Calculated properties

According to r2SCAN, Sr2YAsO6 in Fm-3m has a heat of formation of -2.84 eV per atom. At the r2SCAN level, Y6Zn2S3 in C2/m shows a heat of formation of -1.31 eV per atom. At the r2SCAN level, TiSnF6 in C2/c shows a heat of formation of -3.20 eV per atom. At the r2SCAN level, CaPtGa2Al in Imm2 shows a heat of formation of -0.77 eV per atom. According to r2SCAN+rVV10, NaLiPb2Cl6 in R3 has a heat of formation of -1.69 eV per atom. According to r2SCAN, BaMgAg2Au4 in R-3m has a heat of formation of -0.38 eV per atom. According to r2SCAN, Gd3O4Br in Cmcm has a heat of formation of -3.52 eV per atom. At the r2SCAN level, CaPt4Ga2Al in R-3m shows a heat of formation of -0.88 eV per atom. At the r2SCAN level, Ca3Au7Ge4 in C2/m shows a heat of formation of -0.51 eV per atom. According to r2SCAN, YPd3In2 in P-3m1 has a heat of formation of -0.77 eV per atom. According to r2SCAN, Y2AlSi3 in Fmmm has a heat of formation of -0.58 eV per atom. According to r2SCAN, SrHg4F10 in I4/m has a heat of formation of -2.13 eV per atom.